- Fe5Sn [Cmmm]: PBEsol formation enthalpy 0.1 eV atom⁻¹
- LaRuC2 [Cmcm]: r²SCAN+rVV10 (remark: doubtful: it includes the strain energy of another functional's geometry) formation enthalpy -0.3 eV atom⁻¹
- orthorhombic Li5NCl2 [Immm]: LAK formation enthalpy -1.3 eV atom⁻¹
- monoclinic Ti4CrNbSi2C8 [Pm]: PET-OMat-S (machine-learned potential) formation enthalpy 0.0 eV atom⁻¹
- tetragonal PdCoTi4 [P4/mmm]: LDA (remark: doubtful: it includes the strain energy of another functional's geometry) formation enthalpy -0.4 eV atom⁻¹
- orthorhombic cadmium stannate (Cd2SnO4) [Pbam]: r²SCAN formation enthalpy -1.6 eV atom⁻¹
- cubic RuBe4Ge [F-43m]: r²SCAN formation enthalpy -0.2 eV atom⁻¹
- tetragonal Sn2IrRhBa [I-4m2]: mBEEF (remark: doubtful: it includes the strain energy of another functional's geometry) formation enthalpy -0.6 eV atom⁻¹
- orthorhombic CuAgIrCo [Pmm2]: rMS-RPBEl (remark: doubtful: it includes the strain energy of another functional's geometry) formation enthalpy 0.3 eV atom⁻¹
- LuFeGe2 [Cmcm]: PBEsol formation enthalpy -0.5 eV atom⁻¹
- tetragonal Bi2Sb4O8BrCl [I4/mmm]: r²SCAN formation enthalpy -1.3 eV atom⁻¹
- tetragonal AlPd3 [I4/mmm]: vdW-DF formation enthalpy -0.6 eV atom⁻¹
- cubic BiIrTi6 [Pm-3]: r²SCAN+SOC formation enthalpy -0.4 eV atom⁻¹
- orthorhombic In3Gd3Si [Imm2]: r²SCAN formation enthalpy -0.5 eV atom⁻¹
- trigonal Sc6O6SeS2 [P-31m]: r²SCAN-L formation enthalpy -3.2 eV atom⁻¹
- rhombohedral Sn7S6Te [R-3m]: PBEsol formation enthalpy -0.4 eV atom⁻¹
- orthorhombic NiCo3Y2Si4 [C222]: BEEF-vdW (remark: doubtful: it includes the strain energy of another functional's geometry) formation enthalpy -0.8 eV atom⁻¹
- NaCuIn2Se4 [Ama2]: vdW-DF-C09 formation enthalpy -0.5 eV atom⁻¹
- orthorhombic Ni5RuWNb [Pmm2]: MACE-MPA-0 (machine-learned potential) formation enthalpy -0.1 eV atom⁻¹
- trigonal IrNiCsCl6 [P312]: HSE06 (remark: doubtful: it includes the strain energy of another functional's geometry) formation enthalpy -1.2 eV atom⁻¹
- trigonal Au2ScYSi2 [P3m1]: MS-PBEl formation enthalpy -0.8 eV atom⁻¹
- orthorhombic CuPdTi4 [Cmmm]: AM05 (remark: doubtful: it includes the strain energy of another functional's geometry) formation enthalpy -0.3 eV atom⁻¹
- orthorhombic AlGa4P3As2 [Imm2]: MS0 formation enthalpy -0.5 eV atom⁻¹
- CdSiF6 [R-3]: PET-MAD-S 1.6 (machine-learned potential) formation enthalpy -3.1 eV atom⁻¹